First-principles data

At the LDA+U level, a (0 1 0) slab of F4LiMn (P21/c, no. 14) (9.3 Å thick film) shows a net magnetic moment of 0.67 μB per atom.